According to Stillinger-Weber (force field), Cd₃S₂Se₄Zn₃ in Pm has an atomic volume of 24 Å³ per atom.
According to MACE-MPA-0+D3(BJ) (machine-learned potential), Al₂Ga₂N₅Sc in I-4m2 (-0.5% equibiaxial strain in (001)) has a strain energy of 0.356 meV per atom and an average in-plane normal stress (+ tensile, − compressive) of -0.991 GPa.
At the MACE-MPA-0 (machine-learned potential) level, Fe₅Mn₂Zn in I4/mmm shows a VRH shear modulus G of 68.43 GPa, a Hill-averaged Young's modulus of 177.1 GPa, an elastic stiffness c11 of 180.9 GPa, an elastic stiffness c12 of 115.4 GPa, an elastic stiffness c13 of 126.4 GPa and an elastic stiffness c33 of 197.2 GPa.
According to PET-OMat-S (machine-learned potential), In2Ga3As4Sb in R3m has a VRH shear modulus G of 27.71 GPa, a Hill-averaged Young's modulus of 70.17 GPa, an elastic stiffness c11 of 90.96 GPa, an elastic stiffness c12 of 31.98 GPa, an elastic stiffness c13 of 25.82 GPa and an elastic stiffness c33 of 101.4 GPa.